When trigonal MoCdNaF₆ [P312] is calculated with r2SCAN, the magnetic moment is 0.00 μB/atom.
We ran r2SCAN on monoclinic Ni₃GeP₂ [Cc] and found that its centre of the filled Ni d states is -2.83 eV.